crystal & system & functional & remark & In 1s XPS binding energy shift (initial-state approximation) referenced to the mean of all In sites in the defect-free film [eV] & initial-state indium 1s core-electron binding energy minus that of the same atom without the defect [eV] \\
\hline
amorphous multicomponent oxide with In, Ga and Zn cations in a mole ratio of 2:1:2 & In atom (bonded to 5 O; to 6 O without the defect; 3.65 Å from the defect) at interstitial H (charge +1; as a hydroxyl; nearest metals Ga at 2.3 Å, Ga at 2.5 Å, Zn at 2.7 Å, Ga at 3.3 Å and In at 3.3 Å) & DFT (r2SCAN) & not checked against measurements; a learned potential made the glass; includes a lasting rearrangement of the glass; without the cell's charged background, about 0.2 eV higher per unit of positive charge; with the core hole its sign may differ & 0.29 & 0.05 \\